Task: estimate the PBEsol at r2SCAN's lattice result for the O_i–O_i complex in alpha-quartz silicon(IV) oxide (charge 0, C1 symmetry).
Answer: O–O bond length at the defect 1.215 Å